Calculated properties

[HSE06 ΔSCF on r²SCAN+rVV10 geometries] β-Si3N4(0001) slab terminated by 6.0 NH2 and 6.0 NH per square nanometer of surface, Hf atom (in Cl2H3HfN2; bonded to 2 N and 2 Cl, and to 4 N of the surface) of the adsorbed product of the step N-HfCl3* + N2H4 → N-HfCl2(NHNH2)* + HCl (earlier: HfCl4 binds at N-H and loses Cl as HCl), surface coverage 0.67 nm⁻² (remark: its lab check passed, but had no case like this; its calibration, in a metal, may not carry over; the product may have lower forms; less sure for a transition metal in a compound): binding energy Eb of the hafnium 4f7/2 level with respect to the vacuum level of the surface without adsorbates (calibrated to one measured line) = 19.96 eV
[HSE06 ΔSCF on r²SCAN+rVV10 geometries] amorphous HfO2 with 6.7 OH per nm², surface Hf atom (bonded to 6 O, and to N of the adsorbate; 3.0 Å below the adsorbate-free surface's top heavy atom) beside reacted Hf(NMe2)4 (turned into C8H25HfN4 (with H from the slab, on Hf and O)), coverage 0.84 per nm² (remark: its lab check passed, but had no case like this; one small patch, and a learned potential made the glass; its calibration, in a metal, may not carry over; other products may be lower; less sure for a transition metal in a compound): binding energy Eb of the hafnium 4f7/2 level with respect to the vacuum level of the surface without adsorbates (calibrated to one measured line) = 21.03 eV
[r²SCAN ΔSCF on r²SCAN+rVV10 geometries] non-crystalline SiO2 carrying 4.1 OH per nm² of surface, Hf atom (bonded to 4 I, and to 2 O of the surface) of intact adsorbed HfI4, surface coverage 0.69 nm⁻² (remark: its lab check passed, but had no case like this; one small patch, and a learned potential made the glass; the surface is metastable, as it has a lower form; its calibration, in a metal, may not carry over; less sure for a transition metal in a compound): binding energy Eb of the hafnium 4f7/2 level with respect to the vacuum level of the surface without adsorbates (calibrated to one measured line) = 22.34 eV
[HSE06 ΔSCF on r²SCAN+rVV10 geometries] (NH2 + H)/AlN(10-10) (one Al-NH2 bond per top Al, one N-H bond per top N), Hf atom (bonded to 4 Cl, and to 2 N of the surface) of intact adsorbed HfCl4, surface coverage 1.08 nm⁻² (remark: its lab check passed, but had no case like this; its calibration, in a metal, may not carry over; less sure for a transition metal in a compound): binding energy Eb of the hafnium 4f7/2 level with respect to the vacuum level of the surface without adsorbates (calibrated to one measured line) = 21.01 eV
[PBEsol ΔSCF on r²SCAN+rVV10 geometries] Cl/Si(100)-(2×1) (1 ML, one Cl per dimer atom), Hf atom (in Br3Hf; bonded to 3 Br, and to Cl of the surface) of reacted HfBr4 (split into Br3ClHf (with Cl from the slab, with no bond to the surface) and Br (on Si)), surface coverage 0.85 nm⁻² (remark: its lab check passed, but had no case like this; its calibration, in a metal, may not carry over; other products may be lower; less sure for a transition metal in a compound): binding energy Eb of the hafnium 4f7/2 level with respect to the vacuum level of the surface without adsorbates (calibrated to one measured line) = 22.49 eV
[r²SCAN ΔSCF on r²SCAN+rVV10 geometries] amorphous Al2O3 surface with F at an areal density of 7.2 atoms/nm², Hf atom (in Cl3Hf; bonded to 3 Cl, and to 2 F and O of the surface) of reacted HfCl4 (split into Cl3Hf (on F and O) and Cl (on Al)), surface coverage 0.90 nm⁻² (remark: its lab check passed, but had no case like this; one small patch, and a learned potential made the glass; the surface is metastable, as it has a lower form; its calibration, in a metal, may not carry over; other products may be lower; less sure for a transition metal in a compound): binding energy Eb of the hafnium 4f7/2 level with respect to the vacuum level of the surface without adsorbates (calibrated to one measured line) = 23.99 eV